harmonic transition-state theory on rev-vdW-DF2 predicts that the reaction Ni(tmeda)Cl2* → Ni(CH3N(CH2)CH2CH2N(CH3)CH3)Cl2* + H* on Ni/Si-terminated NiSi(111) precovered with 2.6 N(CH3)2 per nm² (1.54 nm² cell, tmeda: tetramethylethylenediamine) (remark: this method missed its lab check on clean surfaces' barriers; an adsorbed state may be short-lived; the barrier may be too low, as DFT didn't follow the whole path; may be too fast, as any rise to the separated fragments isn't counted) has a log10 of the forward rate constant in s⁻¹ (200 °C) of 2.4, a log10 of the forward rate constant in s⁻¹ (300 °C) of 4.4 and a log10 of the forward rate constant in s⁻¹ (400 °C) of 5.7.
r2SCAN+rVV10 predicts that a Cl atom (in Cl2HSi; bonded to Si, and to Si of the surface) of reacted SiHCl3 (split into Cl2HSi (on N and Si) and Cl (on Si)) on β-Si3N4 (0001) surface without adsorbates (adsorbed at an areal density of 0.67/nm²) (remark: the surface is metastable, as it has a lower form; other products may be lower) has a bond length Cl-Si of 2.17 Å, a bond length Cl-Si (to the surface) of 2.32 Å and a height above the adsorbate-free surface's top heavy atom of 1.7 Å.
r2SCAN meta-GGA gives an O atom (bonded to 2 In and 1 Ga; 2.84 Å from the defect) at an O vacancy (charge +2; the missing O was bonded to 1 In and 2 Ga; nearest metals Ga at 2.1 Å, Ga at 2.3 Å, In at 3.2 Å, In at 3.4 Å and Ga at 3.5 Å) in amorphous InGaZnO_x (In/Ga/Zn molar ratio 1/2/1) (remark: such values missed their lab check; a learned potential made the glass; the structure isn't a minimum in HSE06; includes a lasting rearrangement of the glass) a quadrupole coupling C_Q of ¹⁷O of 5.81 MHz and a field-gradient asymmetry η of 0.80.
HISS predicts that interstitial H near SiO2 on polar Al0.25Ga0.75N faces (0.0 Å into the amorphous SiO2 from interface 2, the N face, (000-1), of Al0.25Ga0.75N against SiO2, bonded to 1 O at charge +1, bonded to 1 N at charge -1) (remark: one site in one model; the H stays a proton, with its electrons on the stack's own atoms; its depth differs with its charge; the same calculation in HSE06 missed its lab check) has a transition level above valence band of Al0.25Ga0.75N (+1/-1) of 3.57 eV.
r2SCAN meta-GGA gives an O vacancy near the interface of nitrided SiO2 on 4H-SiC(11-20) (2.6 Å from interface 1 in a-SiO2, coordinated by 2 Si) (remark: one site in one model; a metastable level in HSE06; its rebonding leaves an atom further out short of a bond; not converged with the cell's size; a charge may be bound only by the small cell; the same calculation in HSE06 missed its lab check) a transition level above valence band of 4H-SiC (+2/+1) of 0.47 eV.
HSE06 hybrid DFT gives Si on Ge's site next to a vacancy of Ge in diamond-cubic Ge [Fd-3m] (net spin 2 μB at charge -2 and 1 μB at charge -3) (remark: the spin is unsure; the pair isn't bound at some charges; depends on the cell's size) a transition level above valence band (-2/-3) of 0.56 eV and a transition level below conduction band (-2/-3) of 0.23 eV.
RPBE//r2SCAN+rVV10 gives the ligand transfer O* + COF2 → O-COF* + F*, which hands F to a top Ti atom (originally bonded to 5 O) on bare rutile TiO2(110) (1.15 nm² cell) (remark: not checked against measurements; sensitive to the slab's thickness) an activation barrier (from the adsorbed state) of 0.93 eV, a transition-state energy (relative to the separated reactants) of 0.93 eV and a reverse barrier of 2.21 eV.
HSE06 ΔSCF on r2SCAN+rVV10 geometries gives a Ta atom (bonded to 5 O, and to O of the surface) of intact adsorbed Ta(OEt)5 on hydroxylated α-Al2O3(0001), with 15.3 bridging OH per nm² (coverage 0.73 per nm²) (remark: not checked against measurements; less sure for a transition metal in a compound) a core-level Ta 4f7/2 binding-energy shift (relative to Ta bonded to 5 O in gaseous Ta(OEt)5) of -0.54 eV.
LAK on r2SCAN geometries predicts that an O atom (bonded to 3 In and 1 Ga at 1.91 to 2.39 Å) in amorphous In-Ga-Zn oxide (In:Ga:Zn = 2:3:1) (defect-free, quenched sample 5) (remark: such values missed their lab check; a learned potential made the glass; the sign means little, as η is near 1) has a quadrupole coupling C_Q of ¹⁷O of -3.86 MHz.
r2SCAN+rVV10//rev-vdW-DF2 predicts that the bond-breaking step CH3OH* → CH3O* + H* on oxygen-precovered iridium (111), 9.7 O nm⁻² (supercell area of 1.03 nm²) (remark: the same calculation in rev-vdW-DF2 missed its lab check on clean surfaces' barriers; the layer rearranges into a higher form than its reference, and a lower one may exist; the barrier may be too high, as the path starts above the reactants' lowest state; the search may have missed a lower arrangement of the layer) has an activation barrier from the adsorbed reactant of 1.47 eV and a reverse activation barrier from the separately adsorbed products of 0.45 eV.
one-shot HSE06 on r2SCAN+rVV10 orbitals and geometries predicts that a free-standing (111) film of 5 cation layers cut from cubic (fluorite, Fm-3m) CeO2 (with 3 × (O replaced by 2 F) on each face per 51 Å² cell) (remark: this method missed its lab check; the k-mesh can miss a band edge) has an ionisation energy (from the bulk band edge, mean of both faces) of 8.24 eV.
rev-vdW-DF2 gives CH2CCHCCH adsorbed on η2-CuAl(001) terminated by Al and Cu (axes b < c < a) a shortest bond from adsorbate C to surface Al of 1.99 Å, a longest C-H bond length within the adsorbate of 1.11 Å and a longest C-C bond length within the adsorbate of 1.48 Å.